{"formula": "Ti₂InC", "sg": "P6₃/mmc, no. 194", "case": "-1.5% uniaxial deformation along [0001]", "xc": "DFT-HSE06", "average volume per atom [A^3/atom]": 15}